At the WC level, Tl substituting for Hg in Ag2HgSnS2Te2 [C2] (1 in 4) shows a computed gap between filled and empty levels of 0.000 eV.
At the r²SCAN+rVV10 level, Nb₂MnS₆ [C2/m, monoclinic] (remark: not the ground state) shows a mean spacing of the layers of 5.940 Å.
At the rMS-RPBEl level, the (001) surface of Hf4S [P2/c] (8.6 Å film) shows a work function of 3.1 eV.
At the DFT-PBEsol level, the (001) surface of PbSeO₄ (lead(II) selenate) [P2₁/c, monoclinic] (7.0 Å thin film) shows an ionization energy of 7.5 eV.
According to DFT-HSE06, Mg_Al (site 9 of 9) in Al₉InSb₁₀ [P1, triclinic] (substitution level 1/18) has a substitution energy of 0.7 eV.
According to DFT-HSE06, the SnTiZr (100) surface [I4/mmm, tetragonal] (7.9 Å thin film) (remark: doubtful: it includes the strain energy of another functional's geometry) has a surface energy of 1.9 J/m2.
According to DFT-HSE06, As_Cu in infinite-layer CuSrO₂ (substitution level 1/8) (remark: doubtful) has a substitution energy of -1.1 eV.
According to DFT-HSE06, Li_Ni in tetragonal spinel nickel(II) chromite (substitution level 1/4) (remark: doubtful: the cells may be in different spin or electronic states, so their differences needn't come from the stated change) has a net spin moment of the cell of 25 μB and a largest spin moment on one atom of 2.851 μB.
At the r²SCAN+D3(BJ)-ATM level, MgCa₅ [P4/mmm, tetragonal] shows a density of states within about 0.4 eV of the Fermi level of 0.994 states/eV per atom.
At the DFT-r2SCAN level, Bi₂RuLiO₆ [R3, rhombohedral] (remark: not the ground state) shows a largest spin moment on one atom of 1.969 μB.
At the r²SCAN+D3(BJ)-ATM level, Sn_Al in AlBaBO₃F₂ [P6̄2c, hexagonal] (substitution level 1/6) shows a net spin moment of the cell of 1 μB and a largest spin moment on one atom of 0.194 μB.
At the DFT-r2SCAN level, Cl_Sn in antiperovskite SnCa₃O (substitution level 1/7) shows a lattice constant a of 4.825 Å, a mean distance from the doped site to its 12 nearest neighbours of 3.494 Å and a change in volume per atom of 0.514 %.